{"compound": "α-Al2O3", "space_group": "R-3c", "system": "Cl on O's site next to Y on Al's site, charge 0, spin 1/2, about C1 symmetry, nucleus: Al with 6 O at 1.83 to 2.02 Å, 2.89 Å from the atom with the most spin", "method": "DD-PBE0 on HSE06 geometries", "remark": "this charge is never the stable one; the isotropic part lacks core polarization", "isotropic ²⁷Al HFCC [MHz]": 14.4, "²⁷Al anisotropic hyperfine constant b (A∥ = a + 2b) [MHz]": 0.43}
{"compound": "HfZrO4", "space_group": "Pc", "system": "Si on Hf's site next to Si on Hf's site, polar orthorhombic phase, Hf and Zr in alternate (001) planes, charge 0, C1 symmetry, local vibrational mode: the 2nd highest of 3 found about its light atoms, mainly a stretch of O-Si", "method": "DFT-r2SCAN", "remark": "its lab check passed, but had no case like this; may lie within the host's longitudinal optical band", "vibrational isotope shift Δν in the harmonic approximation with both Si atoms of the complex changed from ²⁸Si to ³⁰Si [cm⁻¹]": -2.1}
{"compound": "freestanding (100)-oriented HfO₂ thin film 6 cation layers thick, cut from the ferroelectric orthorhombic Pca2_1 phase", "system": "polar axis c, 1×2 cell, bare, doped with 1 Si for Hf per 51 Å² cell, dopants in the outermost cation layer", "method": "r²SCAN+rVV10", "remark": "this method missed its lab check; the doped film is only metastable; includes the doped film's leaving its phase with the dopants in the middle", "ΔE_seg of Si from the film centre (favourable if < 0) [eV per Si]": -0.330}
{"compound": "interstitial O defect in the near-interface region of an amorphous HfO₂/monolayer WS₂ stack", "system": "0.1 Å into the monolayer WS2 from interface 1, bonded to 1 S at charge 0, bonded to 1 H + 1 Hf at charge -2, Fermi level at the VBM of monolayer WS2, against O2 molecules", "method": "HISS", "remark": "one site in one model; not checked against measurements", "defect formation energy in charge state 0 [eV]": -0.52, "defect formation energy in charge state -1 [eV]": 1.53}
{"compound": "gas-phase protolysis Pt(MeCp)(CH3)3 + CH3C(O)OH → Pt(CH3C(O)O)(CH3)3 + MeCpH", "system": "MeCpH: 1-methylcyclopentadiene", "method": "PW6B95-D3(BJ)//ωB97X-D3(BJ)", "remark": "the same calculation in ωB97M-V missed its lab check on transition metals' reaction enthalpies", "molar reaction enthalpy ΔrH at T = 298 K [kJ/mol]": 52.9}
{"compound": "freestanding (011)-oriented nonpolar Pbcn HfO₂ thin film with a thickness of 8 cation layers", "system": "indexed on a 4.9 × 5.7 × 5.2 Å cell, with 2 H2O taken up on each face per 38 Å² cell", "method": "r²SCAN on r²SCAN+rVV10 geometries", "remark": "not checked against measurements", "formation energy relative to monoclinic P21/c bulk and gas-phase H₂O at 0 K [meV per cation]": 205.6, "relative energy of the parent bulk polymorph, referenced to bulk monoclinic P21/c [meV per cation]": 92.7}
{"compound": "loss of one H atom from adsorbed SiH₂CH₃ to the Si/Ti-terminated Ti₅Si₃(0001) surface, leaving SiHCH₃* and H*", "method": "harmonic transition-state theory on rev-vdW-DF2", "remark": "this method missed its lab check on barriers; the program warned about an electronic state", "log10(kf/s⁻¹) at 200 °C": 6.1, "log10(kf/s⁻¹) at 300 °C": 7.3, "log10(kf/s⁻¹) at 400 °C": 8.1, "log10 of the reverse rate constant in s⁻¹ at 300 °C, per site at unit coverages": 2.5}
{"compound": "individual Rh adatom at the Al(111) B-step with triangular microfacets", "method": "transition-state theory on PBEsol with r²SCAN+rVV10's prefactor", "remark": "the same calculation in r2SCAN+rVV10 missed its lab check on barriers; the adatom is metastable, as it's lower once it enters or rearranges the surface", "rate constant k(25 °C) per path for descent of the step by hopping [s⁻¹]": 9600, "rate constant k(100 °C) per path for descent of the step by hopping [s⁻¹]": 490000, "rate constant k(250 °C) per path for descent of the step by hopping [s⁻¹]": 4.3e+07, "rate constant k(400 °C) per path for descent of the step by hopping [s⁻¹]": 5.1e+08}
{"compound": "amorphous In-Zn oxide (In:Zn = 2:1)", "system": "O atom (bonded to 3 In and 1 Zn; 3.09 Å from the defect) at an O vacancy (charge +2; the missing O was bonded to 3 In; nearest metals In at 2.4 Å, In at 2.5 Å, Zn at 2.8 Å, In at 3.2 Å and In at 3.4 Å)", "method": "DFT-r2SCAN", "remark": "such values missed their lab check; a learned potential made the glass", "¹⁷O quadrupole coupling C_Q (eQV_zz/h) [MHz]": -3.15, "η (EFG)": 0.31}
{"compound": "reaction Ir(EtCp)(chd)* + O* → Ir(EtCp)* + cyclo[CH(O)CHCH2CH2CHCH]* on Ir(111) precovered with 7.4 O per nm²", "system": "1.61 nm² cell, chd: 1,3-cyclohexadiene", "method": "harmonic transition-state theory on rev-vdW-DF2", "remark": "this method missed its lab check on clean surfaces' barriers; includes a transfer of charge that depends on the cell, and is probably overstated; an adsorbed state may be short-lived; DFT didn't follow the whole path; may be too fast, as any rise to the separated fragments isn't counted", "log10 of the site-normalized forward rate constant in s⁻¹ at unit coverages, 200 °C": -2.9, "log10 of the site-normalized forward rate constant in s⁻¹ at unit coverages, 300 °C": -0.3, "log10 of the site-normalized forward rate constant in s⁻¹ at unit coverages, 400 °C": 1.5}
{"compound": "initially clean In₀.₅Ga₀.₅As(110) after adsorption of 12.3 Cl atoms per nm²", "system": "reaction 1/2 Cl2(g) → Cl(surface), 1.46 nm² cell", "method": "rev-vdW-DF2//r²SCAN+rVV10", "remark": "r2SCAN+rVV10 missed its lab check on metals; a rebuilt layer, which a real surface needn't reach; the alloy is an ordered stand-in", "coverage-averaged reaction energy, 0 → this coverage [eV]": -1.53, "mean energy change of the reaction on going from 11.0 nm⁻² to this coverage [eV]": -1.31}
{"compound": "NbCl₅* on NbSi₂(101̄2) (Si-terminated) with 16.9 Nb per nm² pre-adsorbed", "system": "1.53 nm² cell", "method": "r²SCAN+rVV10//rev-vdW-DF2", "remark": "the same calculation in rev-vdW-DF2 missed its lab check on clean surfaces; the surface itself rearranges; the layer rearranges into a lower form than its reference; an adsorbed state may be short-lived; it may split as it lands; the layer is metastable", "ΔE_ads (negative for stable adsorption) [eV]": -7.20}